At the DFT-HSE06 level, cubic barium stannate (Pm-3m) shows an optical transition energy (median) of 10.45 eV.